DFT results

compound	system	method	remark	result
SiI3OC(CH3)(CHC(CH3)(O))(a) fragmentation to acac(a) + SiI3(a) on (110)-oriented CsCl-type RuSi with Ru and Si in the terminating layer	acac: acetylacetonate	harmonic transition-state theory on optB88-vdW//rev-vdW-DF2	the same calculation in rev-vdW-DF2 missed its lab check on barriers; it probably has a faster way to split; only an estimate, as no saddle converged	300 °C reverse rate constant per site at unit coverages, log10(k/s⁻¹) -3.8; log10 of the reactive uptake coefficient per gas-surface collision at T = 300 °C 0.0
BF2(a) → BF(a) + F(a) on the Mo(321) surface with a preadsorbed boron density of 23.4 atoms/nm²	slab cell with a surface area of 1.11 nm²	harmonic transition-state theory on r2SCAN+rVV10//rev-vdW-DF2	the same calculation in rev-vdW-DF2 missed its lab check on clean surfaces' barriers; the surface itself rearranges; the layer rearranges into a lower form than its reference; the layer has a lower arrangement that the search missed; the barrier may be too high, as the path starts above the reactants' lowest state	300 °C reverse rate constant per site at unit coverages, log10(k/s⁻¹) 5.3
reaction Cu(P(CH3)3)(acac)* → Cu(P(CH3)3)* + acac* on Al-terminated θ-CuAl2(001)	acac: acetylacetonate	harmonic transition-state theory on r2SCAN+rVV10//rev-vdW-DF2	the same calculation in rev-vdW-DF2 missed its lab check on barriers; the surface itself rearranges; the barrier may be too low, as DFT didn't follow the whole path	300 °C reverse rate constant per site at unit coverages, log10(k/s⁻¹) 4.4
splitting of surface-bound CH2OH into surface-bound HCHO and one hydrogen adatom on the (001) face of beta-Mo2N terminated by molybdenum and nitrogen	-	harmonic transition-state theory on optB88-vdW//rev-vdW-DF2	the same calculation in rev-vdW-DF2 missed its lab check on barriers	300 °C reverse rate constant per site at unit coverages, log10(k/s⁻¹) -0.2
H* + Ti(CH3)2* → CH4* + Ti(CH3)* on Al-terminated Al3Ti(110)	-	harmonic transition-state theory on r2SCAN+rVV10//rev-vdW-DF2	the same calculation in rev-vdW-DF2 missed its lab check on barriers; the saddle is only one stage's, and another may be higher; DFT didn't follow the whole path	300 °C reverse rate constant per site at unit coverages, log10(k/s⁻¹) 5.3
MoOBr4(a) → MoBr4(a) + O(a) on the Si-terminated (112) face of the tetragonal polymorph of MoSi2	-	harmonic transition-state theory on rev-vdW-DF2	this method missed its lab check on barriers; a lower path, on which other bonds change too, may exist; only an estimate, as no saddle converged	300 °C reverse rate constant per site at unit coverages, log10(k/s⁻¹) 7.2; log10 of the reactive uptake coefficient per gas-surface collision at T = 300 °C 0.0
reaction CoCp2* → Co(cyclo[CCHCHCHCH])(Cp)* + H* on Al/Co-terminated CoAl(110)	-	harmonic transition-state theory on optB88-vdW//rev-vdW-DF2	the same calculation in rev-vdW-DF2 missed its lab check on barriers	300 °C reverse rate constant per site at unit coverages, log10(k/s⁻¹) -3.4; log10 of the reactive uptake coefficient per gas-surface collision at T = 300 °C 0.0
TiSi2(131) surface step SiCl4(ad) → SiCl3(ad) + Cl(ad) (Strukturbericht C54, Si/Ti-terminated, cell edges a < b < c)	-	harmonic transition-state theory on RPBE//rev-vdW-DF2	-	300 °C reverse rate constant per site at unit coverages, log10(k/s⁻¹) -8.3; log10 of the reactive uptake coefficient per gas-surface collision at T = 300 °C -6.3
H* + MoF5* → HF* + MoF4* on Si-terminated Mo3Si(110)	-	harmonic transition-state theory on r2SCAN+rVV10//rev-vdW-DF2	the same calculation in rev-vdW-DF2 missed its lab check on barriers; a bond is so stretched that an adsorbate may be little more than its pieces; a lower path, on which other bonds change too, may exist; a lower minimum than the products' lies just after the saddle	300 °C reverse rate constant per site at unit coverages, log10(k/s⁻¹) 5.5
CH3CH(CH2)CH3 transfer from adsorbed Al(CH3CH(CH2)CH3)3 to the Al/Ir-terminated IrAl(110) surface to leave adsorbed Al(CH3CH(CH2)CH3)2	-	harmonic transition-state theory on RPBE//rev-vdW-DF2	no saddle, as the path falls straight to the products	300 °C reverse rate constant per site at unit coverages, log10(k/s⁻¹) 3.4; log10 of the reactive uptake coefficient per gas-surface collision at T = 300 °C -9.7
elementary step RuCl4* + AlCl2* → AlCl3* + RuCl3* on Al-terminated RuAl(100)	-	harmonic transition-state theory on RPBE//rev-vdW-DF2	a bond is so stretched that an adsorbate may be little more than its pieces; the saddle is only one stage's, and another may be higher; DFT didn't follow the whole path	300 °C reverse rate constant per site at unit coverages, log10(k/s⁻¹) 0.0
SiH2F2* dissociation to SiH2F* + F* at the (0001) surface of ruthenium	-	harmonic transition-state theory on r2SCAN+rVV10//rev-vdW-DF2	the same calculation in rev-vdW-DF2 missed its lab check on barriers; the path may rise further; it probably has a faster way to split; only an estimate, as no saddle converged; a reactant or product has no intact minimum	300 °C reverse rate constant per site at unit coverages, log10(k/s⁻¹) -2.3
surface step Al(CH3)3Br* + ScBr2* → Al(CH3)2Br* + Sc(CH3)Br2* on the Al/Sc-terminated (111) face of Al3Sc	-	harmonic transition-state theory on r2SCAN+rVV10//rev-vdW-DF2	the same calculation in rev-vdW-DF2 missed its lab check on barriers; the saddle is only one stage's, and another may be higher; DFT didn't follow the whole path	300 °C reverse rate constant per site at unit coverages, log10(k/s⁻¹) 5.3
dissociation of adsorbed CO into adsorbed C and O atoms on the Ni/Si-terminated NiSi(111) surface	-	harmonic transition-state theory on optB88-vdW//rev-vdW-DF2	the same calculation in rev-vdW-DF2 missed its lab check on barriers; the surface itself rearranges	300 °C reverse rate constant per site at unit coverages, log10(k/s⁻¹) -4.5
elementary step *Al(CH3)3 + *WCl5 → *Al(CH3)3Cl + *WCl4 on the W(110) surface	-	harmonic transition-state theory on rev-vdW-DF2	this method missed its lab check on barriers; a bond is so stretched that an adsorbate may be little more than its pieces; only an estimate, as no saddle converged	300 °C reverse rate constant per site at unit coverages, log10(k/s⁻¹) 3.1
reaction Rh(Me-amd)(CO)2* + O* → Rh(CH3NC(CH3)NCH2)(CO)2* + OH* on Rh(111)	Me-amd: N,N'-dimethylacetamidinate	harmonic transition-state theory on RPBE//rev-vdW-DF2	a bond is so stretched that an adsorbate may be little more than its pieces; a ligand is bound by another atom than usual	300 °C reverse rate constant per site at unit coverages, log10(k/s⁻¹) 5.6
opening of the surface-bound cyclo[CHCHCHCHCHCHCHCH] ring into an adsorbed CHCHCHCHCHCHCHCH chain on the (111) face of copper	-	harmonic transition-state theory on RPBE//rev-vdW-DF2	only an estimate, as no saddle converged	decadic logarithm of the backward rate coefficient in s⁻¹ at 300 °C 6.1; log10 of the reactive uptake coefficient per gas-surface collision at T = 300 °C -23.7
formation of RhF5* and CH3CH(CH2)CH3* from Rh(CH3CH(CH2)CH3)F5* on RhAl(110) terminated by both Al and Rh atoms	-	harmonic transition-state theory on optB88-vdW//rev-vdW-DF2	the same calculation in rev-vdW-DF2 missed its lab check on barriers; only an estimate, as no saddle converged; a reactant or product has no intact minimum	300 °C reverse rate constant per site at unit coverages, log10(k/s⁻¹) -5.4
CH3CH2C(O)CHCHCHCH* dissociation to CH3CHC(O)CHCHCHCH* + H* at the (111) surface of nickel	-	harmonic transition-state theory on rev-vdW-DF2	this method missed its lab check on barriers; close to its periodic image, so may depend on the cell's size	300 °C reverse rate constant per site at unit coverages, log10(k/s⁻¹) 8.2
reaction Si3H8* + Br* → SiH3SiH2SiH2* + HBr* on Si-terminated ZrSi2(021) (axes c < a < b)	-	harmonic transition-state theory on optB88-vdW//rev-vdW-DF2	the same calculation in rev-vdW-DF2 missed its lab check on barriers	300 °C reverse rate constant per site at unit coverages, log10(k/s⁻¹) 3.5
elementary step *SiIOC(CH3)(CHC(CH3)(O)) → *acac + *SiI over IrSi(011) (Si-terminated, cell with b < a < c)	acac: acetylacetonate	harmonic transition-state theory on r2SCAN+rVV10//rev-vdW-DF2	the same calculation in rev-vdW-DF2 missed its lab check on barriers; an adsorbate has partly split; a much lower path may exist	300 °C reverse rate constant per site at unit coverages, log10(k/s⁻¹) 8.6
elementary step TiBr4* + AlH3* → AlH3Br* + TiBr3* on the Al-terminated (110) surface of γ-TiAl	-	harmonic transition-state theory on RPBE//rev-vdW-DF2	a bond is so stretched that an adsorbate may be little more than its pieces; may include the slab's own magnetism; a lower path, on which other bonds change too, may exist	300 °C reverse rate constant per site at unit coverages, log10(k/s⁻¹) 0.4
dissociation of Ta(CH3)2(NH)Cl2* into Ta(CH3)2NCl2* and H* on N-terminated ε-TaN(10-11)	-	harmonic transition-state theory on RPBE//rev-vdW-DF2	a reactant or product has no intact minimum	300 °C reverse rate constant per site at unit coverages, log10(k/s⁻¹) -3.2
HCO_ads → CH_ads + O_ads on silicon-terminated TaSi2(10-12)	-	harmonic transition-state theory on r2SCAN+rVV10//rev-vdW-DF2	the same calculation in rev-vdW-DF2 missed its lab check on barriers; the surface itself rearranges	300 °C reverse rate constant per site at unit coverages, log10(k/s⁻¹) -7.0
reaction IrCp(CO)2* + O* → Ir(CO)2* + cyclo[CH(O)CHCHCHCH]* on Ir(211)	-	harmonic transition-state theory on RPBE//rev-vdW-DF2	a much lower path may exist; only an estimate, as no saddle converged	300 °C reverse rate constant per site at unit coverages, log10(k/s⁻¹) -11.3
NbCl(a) → Nb(a) + Cl(a) dissociation step on the Si-terminated NbSi2(10-12) facet	-	harmonic transition-state theory on optB88-vdW//rev-vdW-DF2	the same calculation in rev-vdW-DF2 missed its lab check on barriers; the surface itself rearranges	300 °C reverse rate constant per site at unit coverages, log10(k/s⁻¹) 9.4
elementary step WO2Cl2* + SiI3* → WO2Cl* + SiClI3* on Si-terminated tetragonal WSi2(112)	-	harmonic transition-state theory on RPBE//rev-vdW-DF2	an adsorbate has partly split; only an estimate, as no saddle converged; further bonds break past the saddle	300 °C reverse rate constant per site at unit coverages, log10(k/s⁻¹) 1.4
SiFI3* -> SiI3* + F* on PtSi(011) with Si termination, in the b < a < c setting	-	harmonic transition-state theory on RPBE//rev-vdW-DF2	a pose with a barely broken bond is lower; the path may rise further; only an estimate, as no saddle converged; further bonds break past the saddle	300 °C reverse rate constant per site at unit coverages, log10(k/s⁻¹) -2.9
Ta(CH3)3Cl2_ads → Ta(CH3)3Cl_ads + Cl_ads on aluminum-terminated Al3Ta(110)	-	harmonic transition-state theory on r2SCAN+rVV10//rev-vdW-DF2	the same calculation in rev-vdW-DF2 missed its lab check on barriers	300 °C reverse rate constant per site at unit coverages, log10(k/s⁻¹) -4.6; log10 of the reactive uptake coefficient per gas-surface collision at T = 300 °C -3.3
the reaction SiH2I* → SiHI* + H* on Ni-terminated δ-Ni2Si(100) (axes b < a < c)	-	harmonic transition-state theory on r2SCAN+rVV10//rev-vdW-DF2	the same calculation in rev-vdW-DF2 missed its lab check on barriers	300 °C reverse rate constant per site at unit coverages, log10(k/s⁻¹) 10.3
Cl loss from SiClI2* to give SiI2* and Cl* on the Si-terminated (210) facet of TiSi (axis convention b < c < a)	-	harmonic transition-state theory on rev-vdW-DF2	this method missed its lab check on barriers; a bond is so stretched that an adsorbate may be little more than its pieces; only an estimate, as no saddle converged	300 °C reverse rate constant per site at unit coverages, log10(k/s⁻¹) 10.5
the reaction Ti(N(CH3)2)3(Cp)* → Ti(cyclo[CCHCHCHCH])(N(CH3)2)3* + H* on N/Ti-terminated TiN(100)	-	harmonic transition-state theory on RPBE//rev-vdW-DF2	-	300 °C reverse rate constant per site at unit coverages, log10(k/s⁻¹) 0.0; log10 of the reactive uptake coefficient per gas-surface collision at T = 300 °C -31.5